product complex (PC) for the ligand exchange AlF3(g) + SnCl4(g) → AlClF2(g) + SnCl3F(g), calculated as a singlet
functional: ωB97X-D3(BJ)
Sn-F bond distance (bond that forms during the reaction): 2.08 Å
Sn-F MBO (bond formed on reaction): 0.40